Simulation summary

Calculations on the reaction PCl3(g) → PCl2* + Cl* (dissociative adsorption) at the two atoms of one dimer (bare Si and bare Si) on otherwise chlorine-terminated Si(001)-2×1 surface (calculated in a cell of 2.36 square nanometers) with r2SCAN+rVV10 (remark: this method missed its lab check on barriers) yield an Ea (from the adsorbed state) of 0.12 eV, an E(TS) − E(separated reactants) of -0.80 eV, an activation energy of the backward reaction of 2.03 eV and an overall activation energy (maximum energy increase from any state to any later state) of 0.12 eV.